Compound; Symmetry; Case; Method; Density of states within about 0.2 eV of the Fermi level [states/eV per atom]; Spin polarisation near the Fermi level [%]; Largest spin moment on one atom [μB]
tetragonal MnNi2; I4_1/amd; (001) facet, film thickness 21.5 Å; LDA; 1.069; 37.56; 3.536